DFT results

r2SCAN+rVV10+SOC gives a neutral Au vacancy in Pd5AuCu2 in I4/mmm (32-atom cell) a density of states within about 0.4 eV of the Fermi energy of 0.840 states/eV per atom.

rVV10 predicts that BiAs3S6 in P21/m has an electron effective mass m* of 0.26 m_0.